MgBeTe2 (space group Pna21), temperature: 300 / HSE06 / lattice thermal conductivity in its best direction at 300 K by the Boltzmann equation in HSE06: 13.87 W/(m K) / mean lattice thermal conductivity with one isotope of each element at 300 K by the Boltzmann equation in HSE06: 14.89 W/(m K) / share of the heat-carrying phonons' scattering that is by four-phonon collisions at 300 K by the Boltzmann equation in HSE06: 13.5 % / free path beyond which half of the heat is carried at 300 K by the Boltzmann equation in HSE06: 109.3 nm / lattice thermal conductivity along a at 300 K by the Boltzmann equation in HSE06: 12.40 W/(m K) / lattice thermal conductivity along b at 300 K by the Boltzmann equation in HSE06: 13.20 W/(m K)
RbAgCdTe2 (space group Pnma), temperature: 300 / HSE06+D3 / lattice thermal conductivity in its best direction at 300 K by the Boltzmann equation in HSE06: 0.77 W/(m K) / mean lattice thermal conductivity with one isotope of each element at 300 K by the Boltzmann equation in HSE06: 0.67 W/(m K) / share of the heat-carrying phonons' scattering that is by four-phonon collisions at 300 K by the Boltzmann equation in HSE06: 10.3 % / free path beyond which half of the heat is carried at 300 K by the Boltzmann equation in HSE06: 18.9 nm / lattice thermal conductivity along a at 300 K by the Boltzmann equation in HSE06: 0.58 W/(m K) / lattice thermal conductivity along b at 300 K by the Boltzmann equation in HSE06: 0.77 W/(m K)
Hf2TiO6 (space group P42/mnm), temperature: 300 / HSE06 / lattice thermal conductivity in its best direction at 300 K by the Boltzmann equation in HSE06: 8.07 W/(m K) / mean lattice thermal conductivity with one isotope of each element at 300 K by the Boltzmann equation in HSE06: 7.46 W/(m K) / share of the heat-carrying phonons' scattering that is by four-phonon collisions at 300 K by the Boltzmann equation in HSE06: 11.3 % / free path beyond which half of the heat is carried at 300 K by the Boltzmann equation in HSE06: 20.7 nm / lattice thermal conductivity along a at 300 K by the Boltzmann equation in HSE06: 7.08 W/(m K) / lattice thermal conductivity along b at 300 K by the Boltzmann equation in HSE06: 7.08 W/(m K)
spinel Cu2GeO4, temperature: 300 / HSE06 (remark: without scattering by spins) / lattice thermal conductivity in its best direction at 300 K by the Boltzmann equation in HSE06: 30.28 W/(m K) / mean lattice thermal conductivity with one isotope of each element at 300 K by the Boltzmann equation in HSE06: 22.76 W/(m K) / lattice thermal conductivity along a at 300 K by the Boltzmann equation in HSE06: 30.28 W/(m K) / lattice thermal conductivity along b at 300 K by the Boltzmann equation in HSE06: 30.28 W/(m K) / lattice thermal conductivity along c at 300 K by the Boltzmann equation in HSE06: 6.21 W/(m K)
MgAl2S4 (space group I-4), temperature: 300 / HSE06 / lattice thermal conductivity in its best direction at 300 K by the Boltzmann equation in HSE06: 15.51 W/(m K) / mean lattice thermal conductivity with one isotope of each element at 300 K by the Boltzmann equation in HSE06: 13.15 W/(m K) / share of the heat-carrying phonons' scattering that is by four-phonon collisions at 300 K by the Boltzmann equation in HSE06: 6.9 % / free path beyond which half of the heat is carried at 300 K by the Boltzmann equation in HSE06: 97.1 nm / lattice thermal conductivity along a at 300 K by the Boltzmann equation in HSE06: 11.73 W/(m K) / lattice thermal conductivity along b at 300 K by the Boltzmann equation in HSE06: 11.73 W/(m K)
monoclinic WO2, temperature: 300 / HSE06 / lattice thermal conductivity in its best direction at 300 K by the Boltzmann equation in HSE06: 29.72 W/(m K) / mean lattice thermal conductivity with one isotope of each element at 300 K by the Boltzmann equation in HSE06: 28.09 W/(m K) / share of the heat-carrying phonons' scattering that is by four-phonon collisions at 300 K by the Boltzmann equation in HSE06: 1.7 % / free path beyond which half of the heat is carried at 300 K by the Boltzmann equation in HSE06: 114.3 nm / lattice thermal conductivity along a at 300 K by the Boltzmann equation in HSE06: 24.79 W/(m K) / lattice thermal conductivity along b at 300 K by the Boltzmann equation in HSE06: 29.72 W/(m K)
IrBO3 (space group R-3c), temperature: 300 / HSE06 / lattice thermal conductivity in its best direction at 300 K by the Boltzmann equation in HSE06: 87.80 W/(m K) / mean lattice thermal conductivity with one isotope of each element at 300 K by the Boltzmann equation in HSE06: 85.74 W/(m K) / share of the heat-carrying phonons' scattering that is by four-phonon collisions at 300 K by the Boltzmann equation in HSE06: 2.8 % / free path beyond which half of the heat is carried at 300 K by the Boltzmann equation in HSE06: 194.3 nm / lattice thermal conductivity along a at 300 K by the Boltzmann equation in HSE06: 87.80 W/(m K) / lattice thermal conductivity along b at 300 K by the Boltzmann equation in HSE06: 87.80 W/(m K)
MgTiSb2O8 (space group Immm), temperature: 300, grain: 20 / HSE06 / lattice thermal conductivity in its best direction at 300 K by the Boltzmann equation in HSE06: 26.63 W/(m K) / mean lattice thermal conductivity with one isotope of each element at 300 K by the Boltzmann equation in HSE06: 21.92 W/(m K) / share of the heat-carrying phonons' scattering that is by four-phonon collisions at 300 K by the Boltzmann equation in HSE06: 3.6 % / free path beyond which half of the heat is carried at 300 K by the Boltzmann equation in HSE06: 80.8 nm / lattice thermal conductivity along a at 300 K by the Boltzmann equation in HSE06: 14.81 W/(m K) / lattice thermal conductivity along b at 300 K by the Boltzmann equation in HSE06: 23.59 W/(m K)
CoAl(BO3)2 (space group R-3), temperature: 300 / HSE06 / lattice thermal conductivity in its best direction at 300 K by the Boltzmann equation in HSE06: 49.51 W/(m K) / mean lattice thermal conductivity with one isotope of each element at 300 K by the Boltzmann equation in HSE06: 46.70 W/(m K) / share of the heat-carrying phonons' scattering that is by four-phonon collisions at 300 K by the Boltzmann equation in HSE06: 2.0 % / free path beyond which half of the heat is carried at 300 K by the Boltzmann equation in HSE06: 61.8 nm / lattice thermal conductivity along a at 300 K by the Boltzmann equation in HSE06: 49.51 W/(m K) / lattice thermal conductivity along b at 300 K by the Boltzmann equation in HSE06: 49.51 W/(m K)
PdPt4S5 (space group P4_2/mmc), temperature: 300 / HSE06 / lattice thermal conductivity in its best direction at 300 K by the Boltzmann equation in HSE06: 66.74 W/(m K) / mean lattice thermal conductivity with one isotope of each element at 300 K by the Boltzmann equation in HSE06: 60.04 W/(m K) / share of the heat-carrying phonons' scattering that is by four-phonon collisions at 300 K by the Boltzmann equation in HSE06: 7.0 % / free path beyond which half of the heat is carried at 300 K by the Boltzmann equation in HSE06: 174.6 nm / lattice thermal conductivity along a at 300 K by the Boltzmann equation in HSE06: 66.74 W/(m K) / lattice thermal conductivity along b at 300 K by the Boltzmann equation in HSE06: 66.74 W/(m K)
Sn2GeSi (space group I-42d) / HSE06 / lattice thermal conductivity in its best direction at 300 K by the Boltzmann equation in HSE06: 62.94 W/(m K) / rise in the lattice thermal conductivity in HSE06 at 300 K with one isotope of each element: 13.9 %
Be2Ge5N8 (space group C2/m) / HSE06 / lattice thermal conductivity in its best direction at 300 K by the Boltzmann equation in HSE06: 65.03 W/(m K)
Mg2BeTa6O11 (space group P3m1), temperature: 300 / HSE06 / lattice thermal conductivity in its best direction at 300 K by the Boltzmann equation in HSE06: 6.11 W/(m K) / mean lattice thermal conductivity with one isotope of each element at 300 K by the Boltzmann equation in HSE06: 5.70 W/(m K) / share of the heat-carrying phonons' scattering that is by four-phonon collisions at 300 K by the Boltzmann equation in HSE06: 3.4 % / free path beyond which half of the heat is carried at 300 K by the Boltzmann equation in HSE06: 43.0 nm / lattice thermal conductivity along a at 300 K by the Boltzmann equation in HSE06: 6.11 W/(m K) / lattice thermal conductivity along b at 300 K by the Boltzmann equation in HSE06: 6.11 W/(m K)
In2AlN3 (space group Cmc2_1) / HSE06 / lattice thermal conductivity in its best direction at 300 K by the Boltzmann equation in HSE06: 56.37 W/(m K)
LiGa2Al4SnAs7 (space group R3m) / HSE06 / lattice thermal conductivity in its best direction at 300 K by the Boltzmann equation in HSE06: 22.72 W/(m K)
ScTa3O6 (space group P6_3/mcm) / HSE06 / lattice thermal conductivity in its best direction at 300 K by the Boltzmann equation in HSE06: 50.96 W/(m K)
Be2ZnAs2 (space group P-42_1m), temperature: 300 / HSE06 / lattice thermal conductivity in its best direction at 300 K by the Boltzmann equation in HSE06: 8.33 W/(m K) / mean lattice thermal conductivity with one isotope of each element at 300 K by the Boltzmann equation in HSE06: 8.12 W/(m K) / share of the heat-carrying phonons' scattering that is by four-phonon collisions at 300 K by the Boltzmann equation in HSE06: 7.3 % / free path beyond which half of the heat is carried at 300 K by the Boltzmann equation in HSE06: 97.3 nm / lattice thermal conductivity along a at 300 K by the Boltzmann equation in HSE06: 7.84 W/(m K) / lattice thermal conductivity along b at 300 K by the Boltzmann equation in HSE06: 7.84 W/(m K)
La2BeGeO6 (space group C2), temperature: 300 / HSE06 / lattice thermal conductivity in its best direction at 300 K by the Boltzmann equation in HSE06: 15.90 W/(m K) / mean lattice thermal conductivity with one isotope of each element at 300 K by the Boltzmann equation in HSE06: 12.09 W/(m K) / share of the heat-carrying phonons' scattering that is by four-phonon collisions at 300 K by the Boltzmann equation in HSE06: 4.0 % / free path beyond which half of the heat is carried at 300 K by the Boltzmann equation in HSE06: 23.1 nm / lattice thermal conductivity along a at 300 K by the Boltzmann equation in HSE06: 4.65 W/(m K) / lattice thermal conductivity along b at 300 K by the Boltzmann equation in HSE06: 15.46 W/(m K)
SiTe2O8 (space group P2) / HSE06 / lattice thermal conductivity in its best direction at 300 K by the Boltzmann equation in HSE06: 16.65 W/(m K)
CuAl5S8 (space group F-43m), temperature: 300 / HSE06 / lattice thermal conductivity in its best direction at 300 K by the Boltzmann equation in HSE06: 7.70 W/(m K) / mean lattice thermal conductivity with one isotope of each element at 300 K by the Boltzmann equation in HSE06: 7.74 W/(m K) / share of the heat-carrying phonons' scattering that is by four-phonon collisions at 300 K by the Boltzmann equation in HSE06: 5.9 % / free path beyond which half of the heat is carried at 300 K by the Boltzmann equation in HSE06: 92.8 nm / lattice thermal conductivity along a at 300 K by the Boltzmann equation in HSE06: 7.70 W/(m K) / lattice thermal conductivity along b at 300 K by the Boltzmann equation in HSE06: 7.70 W/(m K)
BaSnIr2O6 (space group Cmcm), temperature: 300 / HSE06 / lattice thermal conductivity in its best direction at 300 K by the Boltzmann equation in HSE06: 20.14 W/(m K) / mean lattice thermal conductivity with one isotope of each element at 300 K by the Boltzmann equation in HSE06: 13.98 W/(m K) / share of the heat-carrying phonons' scattering that is by four-phonon collisions at 300 K by the Boltzmann equation in HSE06: 5.9 % / free path beyond which half of the heat is carried at 300 K by the Boltzmann equation in HSE06: 33.6 nm / lattice thermal conductivity along a at 300 K by the Boltzmann equation in HSE06: 17.97 W/(m K) / lattice thermal conductivity along b at 300 K by the Boltzmann equation in HSE06: 20.14 W/(m K)
CsKPdC2 (space group C2/m), temperature: 300 / HSE06 / lattice thermal conductivity in its best direction at 300 K by the Boltzmann equation in HSE06: 9.19 W/(m K) / mean lattice thermal conductivity with one isotope of each element at 300 K by the Boltzmann equation in HSE06: 3.68 W/(m K) / share of the heat-carrying phonons' scattering that is by four-phonon collisions at 300 K by the Boltzmann equation in HSE06: 21.6 % / free path beyond which half of the heat is carried at 300 K by the Boltzmann equation in HSE06: 10.7 nm / lattice thermal conductivity along a at 300 K by the Boltzmann equation in HSE06: 0.92 W/(m K) / lattice thermal conductivity along b at 300 K by the Boltzmann equation in HSE06: 0.86 W/(m K)
CuBe2AlTe4 (space group I-4), temperature: 300 / HSE06 / lattice thermal conductivity in its best direction at 300 K by the Boltzmann equation in HSE06: 18.07 W/(m K) / mean lattice thermal conductivity with one isotope of each element at 300 K by the Boltzmann equation in HSE06: 18.54 W/(m K) / share of the heat-carrying phonons' scattering that is by four-phonon collisions at 300 K by the Boltzmann equation in HSE06: 9.8 % / free path beyond which half of the heat is carried at 300 K by the Boltzmann equation in HSE06: 240.2 nm / lattice thermal conductivity along a at 300 K by the Boltzmann equation in HSE06: 18.07 W/(m K) / lattice thermal conductivity along b at 300 K by the Boltzmann equation in HSE06: 18.07 W/(m K)
CuTaO3 (space group R-3c), temperature: 300 / HSE06 / lattice thermal conductivity in its best direction at 300 K by the Boltzmann equation in HSE06: 6.01 W/(m K) / mean lattice thermal conductivity with one isotope of each element at 300 K by the Boltzmann equation in HSE06: 5.36 W/(m K) / share of the heat-carrying phonons' scattering that is by four-phonon collisions at 300 K by the Boltzmann equation in HSE06: 17.5 % / free path beyond which half of the heat is carried at 300 K by the Boltzmann equation in HSE06: 9.5 nm / lattice thermal conductivity along a at 300 K by the Boltzmann equation in HSE06: 5.00 W/(m K) / lattice thermal conductivity along b at 300 K by the Boltzmann equation in HSE06: 5.00 W/(m K)
InAl3As4 (space group P-43m), temperature: 300 / HSE06 / lattice thermal conductivity in its best direction at 300 K by the Boltzmann equation in HSE06: 31.21 W/(m K) / mean lattice thermal conductivity with one isotope of each element at 300 K by the Boltzmann equation in HSE06: 31.30 W/(m K) / share of the heat-carrying phonons' scattering that is by four-phonon collisions at 300 K by the Boltzmann equation in HSE06: 12.7 % / free path beyond which half of the heat is carried at 300 K by the Boltzmann equation in HSE06: 291.1 nm / lattice thermal conductivity along a at 300 K by the Boltzmann equation in HSE06: 31.21 W/(m K) / lattice thermal conductivity along b at 300 K by the Boltzmann equation in HSE06: 31.21 W/(m K)
Ba2CdSe3 (space group Pnma), temperature: 300 / HSE06 / lattice thermal conductivity in its best direction at 300 K by the Boltzmann equation in HSE06: 1.45 W/(m K) / mean lattice thermal conductivity with one isotope of each element at 300 K by the Boltzmann equation in HSE06: 1.02 W/(m K) / share of the heat-carrying phonons' scattering that is by four-phonon collisions at 300 K by the Boltzmann equation in HSE06: 10.3 % / free path beyond which half of the heat is carried at 300 K by the Boltzmann equation in HSE06: 14.0 nm / lattice thermal conductivity along a at 300 K by the Boltzmann equation in HSE06: 0.87 W/(m K) / lattice thermal conductivity along b at 300 K by the Boltzmann equation in HSE06: 1.45 W/(m K)
BaNd2CuO5 (space group Pnma), temperature: 300 / HSE06 (remark: without scattering by spins) / lattice thermal conductivity in its best direction at 300 K by the Boltzmann equation in HSE06: 2.25 W/(m K) / mean lattice thermal conductivity with one isotope of each element at 300 K by the Boltzmann equation in HSE06: 1.96 W/(m K) / lattice thermal conductivity along a at 300 K by the Boltzmann equation in HSE06: 1.83 W/(m K) / lattice thermal conductivity along b at 300 K by the Boltzmann equation in HSE06: 2.25 W/(m K) / lattice thermal conductivity along c at 300 K by the Boltzmann equation in HSE06: 1.76 W/(m K)
Ga4SnO8 (space group C2/m) / HSE06 / lattice thermal conductivity in its best direction at 300 K by the Boltzmann equation in HSE06: 19.43 W/(m K)
ThVN3 (space group R3c), temperature: 300 / HSE06 / lattice thermal conductivity in its best direction at 300 K by the Boltzmann equation in HSE06: 4.57 W/(m K) / mean lattice thermal conductivity with one isotope of each element at 300 K by the Boltzmann equation in HSE06: 4.56 W/(m K) / share of the heat-carrying phonons' scattering that is by four-phonon collisions at 300 K by the Boltzmann equation in HSE06: 5.6 % / free path beyond which half of the heat is carried at 300 K by the Boltzmann equation in HSE06: 16.6 nm / lattice thermal conductivity along a at 300 K by the Boltzmann equation in HSE06: 4.57 W/(m K) / lattice thermal conductivity along b at 300 K by the Boltzmann equation in HSE06: 4.57 W/(m K)
delafossite CuRhO2 (space group R-3m), temperature: 300 / HSE06 / lattice thermal conductivity in its best direction at 300 K by the Boltzmann equation in HSE06: 113.09 W/(m K) / mean lattice thermal conductivity with one isotope of each element at 300 K by the Boltzmann equation in HSE06: 112.47 W/(m K) / share of the heat-carrying phonons' scattering that is by four-phonon collisions at 300 K by the Boltzmann equation in HSE06: 14.2 % / free path beyond which half of the heat is carried at 300 K by the Boltzmann equation in HSE06: 135.7 nm / lattice thermal conductivity along a at 300 K by the Boltzmann equation in HSE06: 113.09 W/(m K) / lattice thermal conductivity along b at 300 K by the Boltzmann equation in HSE06: 113.09 W/(m K)
FeF4 (space group C2/c), temperature: 300 / HSE06 (remark: without scattering by spins) / lattice thermal conductivity in its best direction at 300 K by the Boltzmann equation in HSE06: 1.38 W/(m K) / mean lattice thermal conductivity with one isotope of each element at 300 K by the Boltzmann equation in HSE06: 1.11 W/(m K) / lattice thermal conductivity along a at 300 K by the Boltzmann equation in HSE06: 1.38 W/(m K) / lattice thermal conductivity along b at 300 K by the Boltzmann equation in HSE06: 1.38 W/(m K) / lattice thermal conductivity along c at 300 K by the Boltzmann equation in HSE06: 0.58 W/(m K)
Os2GeP2S (space group Pm), temperature: 300 / HSE06 / lattice thermal conductivity in its best direction at 300 K by the Boltzmann equation in HSE06: 39.08 W/(m K) / mean lattice thermal conductivity with one isotope of each element at 300 K by the Boltzmann equation in HSE06: 38.62 W/(m K) / share of the heat-carrying phonons' scattering that is by four-phonon collisions at 300 K by the Boltzmann equation in HSE06: 1.4 % / free path beyond which half of the heat is carried at 300 K by the Boltzmann equation in HSE06: 164.1 nm / lattice thermal conductivity along a at 300 K by the Boltzmann equation in HSE06: 35.26 W/(m K) / lattice thermal conductivity along b at 300 K by the Boltzmann equation in HSE06: 39.08 W/(m K)